compound; space group; case; functional; calculated minimum direct energy gap [eV]
C4H8N10O8; P-1, No. 2; +3% (001) biaxial strain; rVV10; 2.585